Simulation summary

DFT (PBEsol) gives an isolated Cu adatom at an Ni-alloyed A-type step edge on Cu(111) (Ni in alternate edge sites) (remark: the same calculation in r2SCAN+rVV10 missed its lab check on barriers; the added element's arrangement is assumed) an E_d on the upper terrace (hop mechanism) of 0.072 eV, a hop barrier for an adatom attached at the step's foot, moving along the step of 0.426 eV, a step-descent barrier by hopping, from the upper step edge of 0.551 eV, an ESB for a descending hop (descent transition state relative to terrace transition state) of 0.365 eV, an energy barrier for an adatom at the upper step edge to descend by exchange with a step-edge atom of 0.478 eV and an Ehrlich–Schwoebel barrier for exchange (step-descent saddle energy minus terrace saddle energy) of 0.292 eV.

r2SCAN+rVV10 predicts that an isolated Ir adatom at an Bi-alloyed A-type step edge on Ir(111) (Bi in alternate edge sites) (remark: this method missed its lab check on barriers; the adatom is metastable, as it's lower once it enters or rearranges the surface; it may sink or react before it hops; the added element's arrangement is assumed) has an E_d on the upper terrace (hop mechanism) of 0.340 eV and a hop barrier for an adatom attached at the step's foot, moving along the step of 0.820 eV.

DFT (PBEsol) predicts that a single Ru adatom at a B step (with a triangular microfacet), with Co in every third site of its edge, of Ru(0001) (remark: the same calculation in r2SCAN+rVV10 missed its lab check on barriers; functionals disagree on its spin; the added element's arrangement is assumed) has an E_d on the upper terrace (hop mechanism) of 0.678 eV, a hop barrier for an adatom attached at the step's foot, moving along the step of 0.653 eV, a step-descent barrier by hopping, from the upper step edge of 0.704 eV, an ESB for a descending hop (descent transition state relative to terrace transition state) of 0.211 eV, an energy barrier for an adatom at the upper step edge to descend by exchange with a step-edge atom of 0.397 eV and an Ehrlich–Schwoebel barrier for exchange (step-descent saddle energy minus terrace saddle energy) of -0.096 eV.